Computed values

* Au11CuSi2 (space group Immm, #71), dopant pair: middle: r2SCAN DOS near E_F (about ±0.4 eV) 0.296 states/eV per atom, pairwise interaction energy ΔE_int (positive = repulsive) -0.053 eV